First-principles data

We ran r2SCAN+rVV10 with HSE06 band edges on a native Mg interstitial in Mg₂Te₃Zn [No. 9] and found that its N_unpaired (q = +2) is 0.00, its N_unpaired (q = +1) is 1 and its N_unpaired (q = 0) is 0.00.